DFT-LDA run on TaRu2In (Fm-3m), +6.75% shear strain between [110] and [001] finished: calculated E_gap = 0.00 eV
PET-OMat-S (machine-learned potential) run on RhCo4 (I4/m) finished: G_VRH = 83.16 GPa, Hill Young's modulus EH = 208.8 GPa, stiffness matrix element C11 = 232.6 GPa, stiffness matrix element C12 = 82.27 GPa, stiffness matrix element C13 = 112.8 GPa, stiffness matrix element C33 = 199.5 GPa